First-principles data

Q: What does PBEsol give for LuTaSe4 (lutetium tantalum selenide) (P2/c) (shear strain of +5.4% between the [001] and [010] directions)?
A: The CBM effective mass is 1.32 m0.

Q: What does vdW-DF3-opt1 give for ZnMoO4 (zinc molybdenum oxide) (I41/a)?
A: The CBM effective mass is 0.97 m0.

Q: What does HSE06 give for Ag2ZnSiS4 (Pc) (+1.5% uniaxial strain along [010])?
A: The CBM effective mass is 0.23 m0.

Q: What does r2SCAN give for C4H12CuN2O4 (P21/c)?
A: The CBM effective mass is 4.98 m0.

Q: What does HSE06 give for ZrGeO4 (P4/nbm) (+1% biaxial strain in the (001) plane) (remark: doubtful)?
A: The CBM effective mass is 1.21 m0.

Q: What does PBEsol give for LuNbO4 (lutetium niobium oxide) (I41/amd)?
A: The CBM effective mass is 0.99 m0.

Q: What does HSE06 give for Sr2BiTaO6 (Fm-3m) (on the lattice of Ba2BiTaO6)?
A: The CBM effective mass is 0.56 m0.

Q: What does r²SCAN+D3(BJ) give for C4H8N3O4P (P1) (at 4.5 GPa) (remark: doubtful)?
A: The CBM effective mass is 1.91 m0.

Q: What does HISS give for As3SeS2Cl3 (P1) (P1 ordered phase, 53% dissimilar pairs)?
A: The CBM effective mass is 0.46 m0.

Task: estimate the PBEsol result for Zn4ScGaO7 (P63/mmc).
Answer: CBM effective mass 0.26 m0

Task: estimate the r2SCAN result for AlB6As7 (R3).
Answer: CBM effective mass 0.31 m0

Task: estimate the LDA result for CsCuC2 (P4/mmm).
Answer: CBM effective mass 0.47 m0

Q: What does MVS give for Gd2WO6 (I-42m)?
A: The CBM effective mass is 2.63 m0.

Task: estimate the HSE06+D3(BJ) result for C12H10CuN12 (P-1) (-1.5% biaxial strain in the (001) plane) (remark: doubtful).
Answer: CBM effective mass 9.24 m0

Task: estimate the r2SCAN result for B3AlNP3 (Amm2).
Answer: CBM effective mass 0.33 m0

Q: What does r2SCAN give for NaBrF6 (R-3m) (remark: doubtful)?
A: The CBM effective mass is 1.78 m0.

Task: estimate the rVV10 result for C2H6Se6 (P21/c) (-1.5% uniaxial strain along [010], other dimensions held).
Answer: CBM effective mass 1.25 m0

Task: estimate the HSE06+D3 result for ZrS3 (zirconium sulfide) (Cmcm) (P = 1.5 GPa).
Answer: CBM effective mass 0.70 m0

Task: estimate the HISS result for Tl2MnSiS4 (I-42m) (in the unit cell of Tl2MnSiSe4).
Answer: CBM effective mass 0.33 m0

Task: estimate the HSE06 result for AgAuCdSiS4 (I-4).
Answer: CBM effective mass 0.20 m0

Q: What does HISS give for C4H4N8 (P21/c)?
A: The CBM effective mass is 1.54 m0.

Task: estimate the rVV10 result for WS2 (tungsten sulfide) (P-6m2) (P = 3 GPa).
Answer: CBM effective mass 0.58 m0

Q: What does r2SCAN give for CuGaSTe (Cc)?
A: The CBM effective mass is 0.12 m0.

Q: What does PBEsol give for Pb2AlNbO6 (Fm-3m) (+2.4% uniaxial strain along [110]) (remark: doubtful)?
A: The CBM effective mass is 0.30 m0.

Task: estimate the PBEsol result for YSiO (R-3m) (remark: doubtful).
Answer: CBM effective mass 0.71 m0

Q: What does LAK give for CdHfSi2O7 (C2)?
A: The CBM effective mass is 0.50 m0.

Task: estimate the PBEsol+D3 result for ordered AlSe0.5S0.5 (R3m).
Answer: CBM effective mass 0.44 m0

Task: estimate the LDA result for C6H4BBrO2 (C2/c) (under biaxial strain of -1.5% in the (001) plane).
Answer: CBM effective mass 1.56 m0

Task: estimate the PBEsol result for Cd3Sn2SeTe4 (Cm) (in the unit cell of Pb3Sn2SeTe4) (remark: doubtful: the gap is so narrow that the bands may be inverted).
Answer: CBM effective mass 0.27 m0

Q: What does PBEsol give for BaYNaSe3 (Cmcm)?
A: The CBM effective mass is 0.50 m0.

Q: What does r²SCAN+D3(BJ) give for N (P-1) (ε_[010] = +1.5%, uniaxial)?
A: The CBM effective mass is 1.31 m0.

Q: What does LDA give for ordered Mo0.5W0.5Te2 (P-6m2)?
A: The CBM effective mass is 0.49 m0.